Calculated properties

Compound  Space group  System  Method  Work function [eV]
Mn2Ni4Zn3(110) surface  C2/m, #12  9.9-Å-thick slab  LDA  3.98
Zr3TaSe8  R-3m, #166  2D form, N = 2 layers  HSE06+D3(BJ)  5.03
NiAlS2(110) surface  I-42d, #122  7.3-Å-thick slab  LDA  5.63
Zr2Ti3Si4(010) surface  P21/c, #14  10.2-Å-thick slab  r²SCAN  3.21